Computed values

Formula  Space group  System  Theory  Result  lab value
PtLi2Cs2O4  #12  -  DFT (r2SCAN)  density ρ 6.811 g/cm3; average nearest-neighbor distance ⟨dNN⟩ 2.150 Å; cell parameter a 12.74 Å; lattice parameter b 3.383 Å; c lattice constant 6.396 Å; cell angle beta (conventional cell) 107.6 degrees  -
ScSb2InO6  R3  -  DFT (PBEsol)  density ρ 5.623 g/cm3; average nearest-neighbor distance ⟨dNN⟩ 2.035 Å; cell parameter a 5.849 Å; c lattice constant 14.93 Å; mean interatomic distance between antimony and its 6 nearest neighbouring atoms 2.469 Å  -
Ta8Cd  I4/mmm  -  DFT (r2SCAN)  density ρ 15.77 g/cm3; average nearest-neighbor distance ⟨dNN⟩ 2.843 Å; cell parameter a 9.775 Å; c lattice constant 3.438 Å; mean distance between the cadmium site and the 8 closest atoms 2.915 Å  -
Al3AuY3Si2  #189  -  DFT (r2SCAN)  density ρ 5.611 g/cm3; average nearest-neighbor distance ⟨dNN⟩ 2.766 Å; cell parameter a 6.950 Å; c lattice constant 4.250 Å; mean distance between the gold site and the 9 closest atoms 2.772 Å  -
Pt3In4  R-3m  -  DFT (r2SCAN)  density ρ 12.70 g/cm3; average nearest-neighbor distance ⟨dNN⟩ 2.754 Å; cell parameter a 4.591 Å; c lattice constant 22.45 Å; average distance from the Pt site to its first coordination shell 2.969 Å  -
Cu2BaAs2  #129  -  DFT (PBEsol)  density ρ 7.186 g/cm3; average nearest-neighbor distance ⟨dNN⟩ 2.666 Å; cell parameter a 4.378 Å; c lattice constant 9.990 Å; average distance from the As site to its first coordination shell 2.514 Å  -
Mo2TaZr  #225  -  DFT (r2SCAN)  density ρ 11.00 g/cm3; average nearest-neighbor distance ⟨dNN⟩ 2.833 Å; cell parameter a 6.543 Å; mean distance between the molybdenum site and the 8 closest atoms 2.833 Å  -
Cu2La2I  #187  -  DFT (r2SCAN)  density ρ 6.387 g/cm3; average nearest-neighbor distance ⟨dNN⟩ 2.922 Å; cell parameter a 4.268 Å; c lattice constant 8.764 Å; mean distance between the copper site and the 3 closest atoms 2.464 Å  -
La2HfZrO7  Cm  at 10 GPa  DFT (r2SCAN)  density ρ 7.737 g/cm3; average nearest-neighbor distance ⟨dNN⟩ 2.166 Å; minimum distance from Hf to its nearest neighbors 2.136 Å; longest Hf bond length in the first coordination shell 2.136 Å; relative volume variation -29.08 %  -
AlTaHfC  #187  -  DFT (r2SCAN)  density ρ 10.85 g/cm3; average nearest-neighbor distance ⟨dNN⟩ 2.386 Å; cell parameter a 3.153 Å; c lattice constant 14.16 Å; mean distance between the hafnium site and the 3 closest atoms 2.240 Å  -
HfMoS3Te  P3m1  -  r²SCAN+rVV10  density ρ 6.349 g/cm3; average nearest-neighbor distance ⟨dNN⟩ 2.536 Å; cell parameter a 3.445 Å; c lattice constant 12.68 Å; mean distance between the hafnium site and the 6 closest atoms 2.537 Å  -
Zn4S3Se  #139  -  DFT (r2SCAN)  density ρ 5.374 g/cm3; average nearest-neighbor distance ⟨dNN⟩ 2.529 Å; cell parameter a 5.132 Å; c lattice constant 10.24 Å; mean distance between the zinc site and the 6 closest atoms 2.565 Å  -
sodium iodate (NaIO3)  #160  -  DFT (r2SCAN)  density ρ 3.683 g/cm3; average nearest-neighbor distance ⟨dNN⟩ 1.929 Å; cell parameter a 6.004 Å; mean distance between the sodium site and the 12 closest atoms 3.126 Å  NaIO3 (orthorhombic, Pnma): density 4.277 g/cm³ (290.65 K)
ZnBaOTe  #63  -  DFT (r2SCAN)  density ρ 6.072 g/cm3; average nearest-neighbor distance ⟨dNN⟩ 2.388 Å; cell parameter a 4.258 Å; lattice parameter b 14.13 Å; c lattice constant 6.295 Å; mean distance between the tellurium site and the 2 closest atoms 2.608 Å  -
Sr4Br3Cl5  #6  -  hybrid DFT (HSE06)  density ρ 3.245 g/cm3; average nearest-neighbor distance ⟨dNN⟩ 2.975 Å; cell parameter a 7.543 Å; lattice parameter b 4.669 Å; c lattice constant 11.15 Å; cell angle beta (conventional cell) 90.34 degrees  -
AlFeHfMo  #99  -  DFT (r2SCAN)  density ρ 9.313 g/cm3; average nearest-neighbor distance ⟨dNN⟩ 2.655 Å; cell parameter a 3.006 Å; c lattice constant 7.051 Å; mean distance between the hafnium site and the 14 closest atoms 3.069 Å  -